GaZrSbO$_{6}$ (space group P4$_{2}$nm, tetragonal) by r²SCAN → nearest-neighbour Sb–O distance 1.99 Å, nearest-neighbour Ga–O distance 2.00 Å, nearest-neighbour Zr–O distance 2.08 Å
La$_{3}$BiS$_{6}$ (space group Cmc2$_{1}$, orthorhombic) by r2SCAN+rVV10 → volume 27 Å3/atom